Computed values

At the HSE06 hybrid DFT level, the F_O-N_O associate in theta-aluminium oxide (#12) (charge +1, spin 1/2, on the O site with 3 Al at a mean 1.83 Å and the O site with 3 Al at a mean 1.79 Å, about C1 symmetry, nucleus: Al with 3 O at 1.75 to 1.79 Å and 1 N at 1.84 Å, 1.84 Å from the atom with the most spin) shows an e²qQ/h of ²⁷Al of 5.23 MHz, a η_EFG of 0.39, a N↑ − N↓ in the atom's Voronoi cell of 0.003 electrons, an atomic s spin population ρ_s (PAW sphere) of -0.004 electrons, a p-orbital spin population in the atom's PAW sphere of -0.004 electrons and a d-orbital spin population in the atom's PAW sphere of 0.004 electrons.
At the r2SCAN on HSE06 geometries level, the Ge_Al-V_N associate in aluminium nitride (charge -1, spin 1/2, about Cs symmetry, nucleus: Al with 4 N at 1.86 to 1.90 Å, 5.27 Å from the atom with the most spin, mean of 2 alike) (remark: this charge is never the stable one; the sign means little, as η is near 1) shows an e²qQ/h of ²⁷Al of 2.24 MHz.